DFT results

* CoNiCuSn (space group P21/m), (010) surface, 8.6 Å film: DFT-PBE mean distance to the closest neighbouring atom 2.518 Å, vertical distance between the film's topmost and bottommost nuclei 6.899 Å, separation of the closest pair of atoms 2.339 Å
* orthorhombic iron cobalt boride (Fe₃CoB₂) (space group Fmm2), (110) facet, film 3.5 angstroms in thickness: DFT (LDA) mean distance to the closest neighbouring atom 1.956 Å, vertical distance between the film's topmost and bottommost nuclei 2.448 Å, separation of the closest pair of atoms 1.821 Å
* tetragonal lanthanum manganese silicide (LaMn₂Si₂) (space group I4/mmm), (101) facet, film 7.5 angstroms in thickness: DFT-PBE mean distance to the closest neighbouring atom 2.475 Å, vertical distance between the film's topmost and bottommost nuclei 6.212 Å, separation of the closest pair of atoms 2.300 Å
* hexagonal PbGe₂C(112̄0) slab (space group P6̄m2), film 3.9 angstroms in thickness: DFT-PBE mean distance to the closest neighbouring atom 2.115 Å, vertical distance between the film's topmost and bottommost nuclei 2.934 Å, separation of the closest pair of atoms 1.867 Å
* CuSnO2 (space group P4mm), sheet, 3 layers: PBE+D3(BJ) mean distance to the closest neighbouring atom 2.028 Å, thickness excluding van der Waals radii 10.02 Å, average interlayer spacing 4.237 Å
* HfN (space group P63/mmc), (10-10) surface, 8.1 Å film: DFT-PBEsol mean distance to the closest neighbouring atom 2.199 Å, vertical distance between the film's topmost and bottommost nuclei 6.792 Å, separation of the closest pair of atoms 2.165 Å
* trigonal TaBaSbO₆(112̄0) slab (space group P312), film 8.1 angstroms in thickness: DFT-PBEsol mean distance to the closest neighbouring atom 2.006 Å, vertical distance between the film's topmost and bottommost nuclei 7.525 Å, separation of the closest pair of atoms 1.789 Å
* anatase TiO₂(110) slab (space group I4₁/amd), film 5.4 angstroms in thickness: DFT-PBE mean distance to the closest neighbouring atom 1.824 Å, vertical distance between the film's topmost and bottommost nuclei 4.398 Å, separation of the closest pair of atoms 1.796 Å
* rock-salt ZrN(110) slab (space group Fm3̄m), film 8.0 angstroms in thickness: DFT-PBEsol mean distance to the closest neighbouring atom 2.177 Å, vertical distance between the film's topmost and bottommost nuclei 6.269 Å, separation of the closest pair of atoms 2.147 Å
* zinc-blende AlAs(110) slab, film 6.0 angstroms in thickness: DFT-r2SCAN mean distance to the closest neighbouring atom 2.438 Å, vertical distance between the film's topmost and bottommost nuclei 4.439 Å, separation of the closest pair of atoms 2.421 Å
* orthorhombic HgSO₄(100) slab (space group Pmn2₁), film 13.1 angstroms in thickness: DFT-PBEsol mean distance to the closest neighbouring atom 1.612 Å, vertical distance between the film's topmost and bottommost nuclei 12.12 Å, separation of the closest pair of atoms 1.477 Å
* HfTi (space group Cm), (010) surface, 4.6 Å film: DFT-PBEsol mean distance to the closest neighbouring atom 2.768 Å, vertical distance between the film's topmost and bottommost nuclei 2.955 Å, separation of the closest pair of atoms 2.654 Å